Calculated properties

With optB88-vdW on rev-vdW-DF2 geometries, we obtain for an ordered monolayer of the amine C10H6F17N (R-NH2 → RNH2*, R = 1H,1H,2H,2H-perfluorodecyl) on bare NiAl(110) (2.89 molecules per nm², 1 per cell) (remark: not checked against measurements) a ΔE$_{rxn}$ per molecule (vs uncoated surface + gas, negative if favourable) of -2.09 eV.
With HSE06, we obtain for $\mathrm{V_{In}}$–$\mathrm{Mg_{In}}$ in bixbyite In$_{2}$O$_{3}$ in Ia-3, #206 (at In sites with 6 O neighbors (average 2.18 Å) and 6 O neighbors (average 2.19 Å), spin moment 3 μB in the +1 charge state and 2 μB in the 0 charge state) (remark: the same atoms are lower as another defect; the host also self-traps holes; such energies were too low in their lab check) a vertical hole photoionization energy of the defect in charge state +1 of 1.81 eV.
With r2SCAN, we obtain for interstitial Cu at the Al core of the 30° Shockley partial in AlSb in F-43m (Burgers vector 1/6⟨112⟩, line along ⟨110⟩, glide plane (111), core structure: glide set, with its core atoms paired along the line, one defect per 17.5 Å of line) (remark: this method missed its lab check in Si; includes the potential of a charged line, which depends on the cell) a defect–dislocation interaction energy at defect charge q = +1, with attraction counted as positive of 0.48 eV.
Calculations on the point defect $\mathrm{Ag_{Hf}}$ in ordered Hf$_{0.5}$Zr$_{0.5}$O$_{2}$ in Cmmm, #65 with G₀W₀@r2SCAN + r2SCAN relaxation energies (remark: less sure for a partly filled d or f shell; the host's gap may be too narrow; not converged with the cell's size; not checked against measurements) yield a transition level ε(+/0) measured from the VBM of 0.90 eV and a transition level ε(2−/3−) measured from the VBM of 2.77 eV.
With ωB97M-V/SMD//B3LYP-D4, we obtain for TS2 for Zr–O bond cleavage in Zr(OH)F$_{2}$-OZr(OH)$_{3}$ (ZrO$_{2}$ cluster model) by aqueous HF$_{2}$⁻ (3 further explicit waters, etchant at 1 mol/L, a path on which the metal first binds the new group; at this point: Zr-F forms, Zr-O breaks and H transfer) a Wiberg bond order (WBO) of the zirconium–oxygen bond to the leaving group of 0.48, a charge of the central Zr in Knizia's intrinsic atomic orbital scheme of 1.86 e, a partial charge on the leaving oxygen from intrinsic atomic orbital analysis of -0.83 e and a Wiberg bond index (WBI) for the incipient Zr–F bond of 0.07.
Calculations on $\mathrm{Mg_{B}}$–$\mathrm{C_{N}}$ in c-BN (q = -1, C3v) with r2SCAN yield an interatomic distance d_C–B from the defect C, averaged over 3 adjacent B atoms of 1.529 angstrom and a net spin magnetic moment of 1 μB.
Calculations on an O atom (bonded to 2 In and 2 Zn at 1.95 to 2.32 Å) in non-crystalline In-Zn oxide of metal composition In:Zn = 1:3 (undefected host, quenched structure no. 5) with r2SCAN with semicore states (remark: such values missed their lab check; a learned potential made the glass) yield a ¹⁷O QCC (C_Q) of 2.69 MHz.
With r2SCAN+rVV10, we obtain for Sb/Mo(100) (single adatom) (remark: not checked against measurements; the slab's magnetism may be an artefact) an E$_{ad}$, free-atom reference (negative for exothermic adsorption) of -5.484 eV.
Calculations on $\mathrm{V_{As}}$–$\mathrm{Ga_{As}}$ in ZB GaAs (N↑ − N↓ equivalent to 1 μB at q = 0 and 0 μB at q = -1, higher-lying local minimum at q = -1) with HSE06 + one-dimensional multiphonon theory (remark: other routes probably dominate; such values missed their lab check badly, and real capture can be far faster) yield a direct nonradiative multiphonon electron capture cross section at T = 300 K, initial charge state 0 of 1.3e-21 cm², a direct nonradiative multiphonon electron capture cross section at T = 150 K, initial charge state 0 of 2.4e-24 cm², a direct nonradiative multiphonon electron capture cross section at T = 450 K, initial charge state 0 of 2.8e-20 cm², an electron capture coefficient C$_{n}$ at 300 K by direct multiphonon capture, initial charge state 0 of 5.9e-14 cm³/s and an E$_{a}$ of the electron capture cross section around 300 K, defect initially in charge state 0 of 0.22 eV.
With r2SCAN+rVV10, we obtain for the band of the torsion of CH3 bonded to N (mixed with the W-N stretch of N bonded to two C and two W; one mode per cell) at the reacting site after the step SiMe3(NMe2) → SiMe3* + NMe2* on W(110), with half a layer of O in threefold hollows (2×1) (1.1 nm² cell) (remark: the product may have lower forms; less sure, as it couples to atoms that were held) a proportion of the band due to the named motion of 58 %.
With r2SCAN with semicore states, we obtain for an In atom (bonded to 5 O at 2.07 to 2.21 Å) in amorphous phase of In-Ga-Zn-O with 5:1:6 cation stoichiometry (undefected host, quenched structure no. 5) (remark: such values missed their lab check, which had only other elements; a learned potential made the glass) a ¹¹⁵In NMR quadrupolar coupling parameter C_Q of -228 MHz.
Calculations on $\mathrm{Y_{Hf}}$–$\mathrm{S_{O}}$ in m-HfO$_{2}$ (charge 0, spin 1/2, on the O site with 3 Hf at a mean 2.08 Å, about C1 symmetry, nucleus: Hf with 6 O at 2.07 to 2.19 Å and 1 S at 2.46 Å, 2.46 Å from the atom with the most spin) with PBEsol on HSE06 geometries (remark: this charge is never the stable one; the isotropic part lacks core polarization) yield an A$_{iso}$(¹⁷⁷Hf) of -10.6 MHz and an axial part (A∥ − A$_{iso}$)/2 of the ¹⁷⁷Hf hyperfine tensor of -0.47 MHz.
With PBEsol on r2SCAN geometries, we obtain for vacancy-mediated migration of Y in Ni$_{2}$Al$_{3}$ in P-3m1, #164 (on the Al sublattice, in a pair with one Al vacancy) (remark: not checked against measurements; the host rearranges differently round the pair and the lone vacancy) a solute–vacancy binding energy (positive = attractive) of 2.12 eV.
With rev-vdW-DF2, we obtain for the dissociation of adsorbed HCOOH into CHOH* and O* on Ru(10-15) bearing 1.2 2,3-dimethyl-1,3-butadiene per nm² (1.69 nm² cell, dmbd: 2,3-dimethylbutadiene) (remark: not checked against measurements; an adsorbed state may be short-lived) a reaction energy at infinite separation of the adsorbed species of -0.76 eV.
Calculations on a Zn atom (bonded to 4 O; 2.39 Å from the defect) at interstitial H (charge +1; as a hydroxyl; nearest metals Zn at 2.4 Å, Ga at 2.4 Å, Zn at 2.4 Å, Ga at 2.6 Å and Zn at 3.0 Å) in non-crystalline Ga-Zn oxide of metal composition Ga:Zn = 1:1 with r2SCAN (remark: such values missed their lab check; a learned potential made the glass; the sign means little, as η is near 1) yield a ⁶⁷Zn NQCC (C_Q) of -21.5 MHz and a quadrupolar asymmetry of 0.92.
With r2SCAN+rVV10, we obtain for initially bare Rh(100), after adsorbing 3.5 H per nm² (1.15 nm² cell) (remark: its electronic state is in doubt) a broken backbonds per supercell of 0.
Calculations on a short-circuited Ir(111)/Hf$_{0.5}$Zr$_{0.5}$O$_{2}$(111)/Ir(111) capacitor with the film in the ferroelectric Pca2_1 phase (6 cation planes thick, ordered alloy, fcc Ir strained to fit the film, abrupt single-domain model, polarization counted from cubic fluorite, with 1/2 O added for each outermost cation at its top interface, polarized toward the top interface, planes counted from the interface that the polarization points away from) with r2SCAN+rVV10 (remark: not checked against measurements) yield an out-of-plane polar cation–anion displacement δ$_{z}$ in cation plane 1 of 0.15 angstrom, an out-of-plane polar cation–anion displacement δ$_{z}$ in cation plane 2 of 0.20 angstrom, an out-of-plane polar cation–anion displacement δ$_{z}$ in cation plane 3 of 0.19 angstrom, an out-of-plane polar cation–anion displacement δ$_{z}$ in cation plane 4 of 0.19 angstrom, an out-of-plane polar cation–anion displacement δ$_{z}$ in cation plane 5 of 0.19 angstrom and an out-of-plane polar cation–anion displacement δ$_{z}$ in cation plane 6 of 0.21 angstrom.
With HSE06 on r2SCAN geometries, we obtain for interstitial Ga in the core of the full 60° dislocation of Si in Fd-3m, #227 (Burgers vector 1/2⟨110⟩, line along ⟨110⟩, glide plane (111), core structure: glide set, with a 5/7 ring and its core atoms paired along the line, one defect per 15.4 Å of line) (remark: the same calculation in r2SCAN missed its lab check) a binding energy to the dislocation (positive = attractive) at a Fermi level 0.23 eV above the VBM of 1.83 eV and a binding energy to the dislocation (positive = attractive) at a Fermi level 0.73 eV above the VBM of 1.83 eV.
With rev-vdW-DF2, we obtain for the transition state for diffusion of F into the Si-terminated C49-TiSi2(021) surface (axes a < c < b, 1.2 F atoms/nm², between its most stable site up to 2.37 Å deep and that 2.37 to 4.73 Å deep) (remark: the real surface would probably be partly covered by its own adatoms) a signed vertical distance of F above the clean slab's top atoms of -3.58 angstrom, a nearest-neighbor F–Si distance of 1.70 angstrom, a nearest-neighbor F–Ti distance of 2.03 angstrom and a net Bader charge of F of -0.96 e.
Calculations on Mn on Ti's site in tetragonal SrTiO3 in I4/mcm (charge -1, spin 2, about C1 symmetry, nucleus: O with 1 Mn at 1.92 Å, 1 Ti at 1.96 Å and 4 Sr at 2.70 to 2.79 Å, 1.92 Å from the atom with the most spin) with r2SCAN on HSE06 geometries (remark: some of the distortion may be the host's own; in a test radical the isotropic part was over 25% off the all-electron value) yield an isotropic hyperfine interaction with the oxygen-17 nucleus of -1.28 MHz and an electron–nuclear dipolar coupling constant T for ¹⁷O (A∥ = A$_{iso}$ + 2T) of 1.75 MHz.
With HSE06, we obtain for $\mathrm{V_{P}}$–$\mathrm{Mg_{In}}$ in ZB InP (charge-state-specific ground-state geometry) a hydrostatic strain-induced shift in formation energy for charge state q = 0 at ΔV/V = -1.5% of -91 meV, a hydrostatic strain-induced shift in formation energy for charge state q = 0 at ΔV/V = +1.5% of 68 meV, an E$_{f}$(ε) − E$_{f}$(0) for charge state q = 0, biaxial strain ε = -2% in the (001) plane, most favorable orientation of -219 meV, an E$_{f}$(ε) − E$_{f}$(0) for charge state q = 0, biaxial strain ε = +2% in the (001) plane, most favorable orientation of 20 meV, a change in defect formation energy at -1% strain under uniaxial stress along [110] for charge state 0, most favorable orientation of -85 meV and a change in defect formation energy at +1% strain under uniaxial stress along [110] for charge state 0, most favorable orientation of 1 meV.
With LDA on r2SCAN+rVV10 geometries, we obtain for an unsupported 6-cation-layer slab model of the rutile (P42/mnm) SnO$_{2}$ (110) surface (adsorbate-free (2 × 1) surface unit cell) (remark: not checked against measurements) a specific surface energy (mean of both faces) of 1.4 J m-2, an energy with the rutile-structured bulk (P42/mnm) taken as zero of 304.3 meV per cation and an unsigned vacuum potential jump ΔV$_{vac}$ between opposite faces of 0.00 eV.
Calculations on an O atom (of a hydroxyl; neighbours Ga at 2.00 Å (which has 5 O), In at 2.13 Å (5 O), In at 2.47 Å (5 O); H at 1.000 Å; 1.0 Å from the defect) at interstitial H (charge +1; as a hydroxyl; nearest metals Zn at 2.5 Å, Ga at 2.5 Å, Zn at 2.5 Å, In at 2.7 Å and In at 2.7 Å) in amorphous In-Ga-Zn oxide (In:Ga:Zn = 2:1:2) with r2SCAN with half a core hole (remark: such values missed their lab check; a learned potential made the glass; includes a lasting rearrangement of the glass) yield an O K-edge XAS onset shift vs. the same atom in the defect-free structure of 1.63 eV and a ΔE$_{centroid}$ (O K-edge XAS, relative to the same atom without the defect) of 1.60 eV.
Calculations on the aqueous conversion of [Sn(HPO4)(OH)(H2O)]⁻ (trigonal pyramidal, singlet, ligand bound by 1 phosphoryl O, protonated at phosphoryl O) to [Sn(H2PO4)(OH)2(H2O)]⁻ (seesaw, singlet, ligand bound by 1 phosphoryl O, protonated at phosphoryl O ×2) (balanced by liquid water; ligand, in any protonation state: phosphate) with ωB97M-V/SMD//B3LYP-D4 with 12 explicit outer waters and a learned potential's vibrations (remark: not checked against measurements; unsure by about 10 kJ/mol) yield a standard Gibbs free energy change at 25 °C of 25.0 kJ/mol.
Calculations on the etch step (*Ge)GeI3 → *GeI + GeI2(g) (GeI2 leaving; once the site has reacted with 2 HI) on Ge(111), with one H on each top Ge atom (1.25 nm² cell) with transition-state theory on rev-vdW-DF2//r2SCAN+rVV10 (remark: r2SCAN+rVV10 missed its lab check on barriers; the products lie above the transition state; the saddle may be that of another motion) yield a log10 of the rate constant for crossing the barrier (in s⁻¹) at 25 °C of 6.0, a log10 of the rate constant for crossing the barrier (in s⁻¹) at 250 °C of 9.0 and a log10 of the rate constant for crossing the barrier (in s⁻¹) at 600 °C of 10.6.
Calculations on $\mathrm{F_{i}}$–$\mathrm{Si_{C}}$ in 4H-SiC (4H crystal, hexagonal (h) carbon lattice site, Q = 0, electron spin 1/2, roughly Cs defect geometry) with PBEsol on HSE06 geometries (remark: this charge is never the stable one) yield a total spin population on the C atoms of 0.34 electrons, a total spin population on the F atoms of 0.07 electrons and a total spin population on the Si atoms of 0.59 electrons.
Calculations on SiH$_{3}$N(CH$_{3}$)$_{2}$* → SiH$_{2}$N(CH$_{3}$)$_{2}$* + H* on the Si-terminated MnP-type RhSi(011) surface (b < a < c setting) with 12.6 Si nm⁻² preadsorbed (supercell area of 1.58 nm²) with optB88-vdW//rev-vdW-DF2 (remark: the same calculation in rev-vdW-DF2 missed its lab check on clean surfaces' barriers; the search may have missed a lower arrangement of the layer; it binds differently on the clean surface) yield a change in apparent activation energy relative to the clean surface, both measured from the gas phase of 1.21 eV.
With LAK on r2SCAN geometries, we obtain for the O atom (of those within 4 Å) whose 1s level changes most at an O vacancy (charge 0) in amorphous In-Zn oxide (In:Zn = 1:5) (remark: such values missed their lab check; a learned potential made the glass; some sites may ionize in a larger cell; some sites include a lasting rearrangement of the glass) a mean absolute nuclear quadrupole coupling constant C_Q of oxygen-17 across 24 sites of 2.30 MHz, a ¹⁷O C_Q magnitude (min of 24 sites) of 0.81 MHz, a highest absolute value of C_Q(¹⁷O) across 24 sites of 4.07 MHz, a 1σ spread in the magnitude of C_Q(¹⁷O) across 24 sites of 0.99 MHz, an unsigned ¹⁷O QCC (C_Q), avg. of the 9 O(1 In, 3 Zn) sites of 2.13 MHz and an average absolute quadrupolar coupling constant C_Q of O-17, 8 sites bonded to 4 Zn of 2.28 MHz.
With DD-PBE0 on HSE06 geometries, we obtain for $\mathrm{N_{O}}$–$\mathrm{Mg_{Zr}}$ in m-ZrO$_{2}$ (charge +2, spin 1/2, on the O site with 3 Zr at a mean 2.09 Å, about C1 symmetry, nucleus: Zr with 7 O at 2.09 to 2.28 Å, 3.31 Å from the atom with the most spin) a quadrupolar coupling constant of ⁹¹Zr of -45.0 MHz and a Voronoi spin population of the atom of 0.011 electrons.
With HSE06+D3(BJ)//r2SCAN+rVV10, we obtain for a 6-atom zinc cluster supported on monolayer PtSe$_{2}$ in the 1T phase (minimum-energy configuration found, non-reacted with the surface) (remark: the same calculation in r2SCAN+rVV10 missed its lab check; a larger cell may hold a lower, longer shape; the program warned about an electronic state; the flat form isn't level) an energy released per atom when isolated adatoms aggregate into the cluster (positive if exothermic) of 0.34 eV, a binding energy per atom relative to free atoms (positive = bound) of 0.66 eV and a splitting energy into 4-atom + 2-atom adsorbed clusters of 0.70 eV.
Calculations on gaseous Sn(NHMe)4 (name: tetrakis(methylamido)tin) with binary-encounter-Bethe (BEB) theory on G0W0 levels//ωB97X-D3(BJ) (remark: not checked against measurements) yield an electron energy at the ionization cross section maximum of 72 eV.
With RPBE, we obtain for RuO$_{2}$ in P4$_{2}$/mnm, #136 (rutile-type structure, uniaxial tension along [100], other stresses relaxed) (remark: not checked against measurements; in r2SCAN an instability sets in before the peak) a nominal tensile strain at the stress maximum of 25 %.